Calculated properties

PBE+U gives Ag$_3$CoF$_6$ (No. 148) a net magnetic moment of 0.40 μB per atom.
GGA-PBE gives Co$_{21}$Ge$_6$In$_2$ (No. 225) a net magnetic moment of 0.74 μB per atom.